DFT results

tetragonal HfO<sub>4</sub>Si (I-4m2), neutral oxygen vacancy, (001) biaxial strain ε = +1% (indexed on the ordered crystal's axes), 24 atoms per cell; GGA-PBE; maximum change in position of a host atom: 0.322 Å
rhombohedral Sb<sub>2</sub>Se<sub>2</sub>Te (R-3m), sheet, 2L; MACE-MPA-0+D3(BJ) (machine-learned potential); cleavage energy: 0.44 J/m2
orthorhombic BaO<sub>5</sub>Sr<sub>4</sub> (Immm); MACE-MPA-0+D3(BJ) (machine-learned potential); average volume per atom: 17.9 Å³ per atom
cubic C<sub>4</sub>Si<sub>3</sub>Sn (P-43m); revPBE+D3(BJ); calculated widest gap in the density of states around E<sub>F</sub>: 1.753 eV; calculated HOMO-LUMO gap: 1.753 eV
orthorhombic Br<sub>2</sub>Cs<sub>3</sub>O<sub>2</sub>Rb<sub>3</sub> (Fmmm); GGA-PBE (remark: doubtful: the cell and its end members may not have kept one structure); energy relative to the composition-weighted average of Rb<sub>3</sub>OBr and Cs<sub>3</sub>OBr in their Pm-3m forms: 2.081 meV per atom
TiNb (Cmmm), (100) surface, 8.2 Å film; GGA-PBE; WF: 3.46 eV
Hf2TiCN2 (I4/mmm), neutral N vacancy, 30-atom cell, from the pure elements; SevenNet-l3i5 (machine-learned potential); E<sub>f</sub>: 3.86 eV
TiMoRe2 (Fm-3m), (110) surface, 4.4 Å film; GGA-PBE; mean distance to the closest neighbouring atom: 2.551 Å; distance between the top and bottom atomic planes of the slab: 2.338 Å; min. internuclear distance: 2.532 Å